First-principles data

r2SCAN+rVV10 gives La2RhS (space group Cmcm, #63) a bulk modulus of 83 GPa.

r2SCAN gives DyOs2Si2 (space group I4/mmm) a bulk modulus of 180 GPa.

r2SCAN gives MnAl2 (space group Cmcm, #63) a bulk modulus of 101 GPa.

r2SCAN predicts that NbBe12 (space group I4/mmm, #139) has a bulk modulus of 137 GPa. When NbBe12 (I4/mmm) is measured, the bulk modulus is 177 GPa (D2b).

r2SCAN gives Ti3CSbN (space group P-3m1, #164) a bulk modulus of 175 GPa.

r2SCAN gives RuPtP (space group F-43m, #216) a bulk modulus of 255 GPa.

r2SCAN predicts that La2RhCuAu (space group P21/m, #11) has a bulk modulus of 67 GPa.

r2SCAN gives CaLa2O4 (space group Fd-3m, #227) a bulk modulus of 96 GPa.